Computed values

According to ωB97X-D3(BJ), gaseous RuF3Cl⁺ (doublet, cation of: chlorotrifluororuthenium) (remark: a ground state's spin is unsure) has a largest F-Ru-F angle of 126 degrees.